{"compound": "TiSi2", "space_group": "Fddd", "system": "cleavage on the (011) plane, C54 structure, axes b < a < c, cut between atomic planes 2.08 Å apart, with Ti and Si outermost on both sides", "method": "DFT (r2SCAN)", "remark": "r2SCAN probably overstates the clean faces' magnetism", "max. atomic magnetic moment (rigid opening displacement δ = 2.6 Å) [Bohr magnetons]": 0.20, "max. atomic magnetic moment (rigid opening displacement δ = 3.6 Å) [Bohr magnetons]": 0.22, "maximum local magnetic moment at large rigid separation [Bohr magnetons]": 0.22}
{"compound": "AgCa", "space_group": "Cmcm, #63", "method": "RPBE", "remark": "not checked against measurements", "ballistic conductance per unit area across the (111) plane [×10¹⁵ S/m²]": 0.533, "average Sharvin conductance per unit area over all plane orientations [×10¹⁵ S/m²]": 0.514}